Calculated properties

formula, symmetry, system, method, net spin on the atom (in its Voronoi cell) [electrons]
4H-SiC, "P63mc, no. 186", "Ag on the Si site (AgSi), 4H polytype, charge -2, spin 1/2, on the hexagonal site of Si, about C1 symmetry, nucleus: Si with 4 C at 1.83 to 1.90 Å, 4.94 Å from the atom with the most spin", DD-PBE0 on HSE06 geometries, 0.017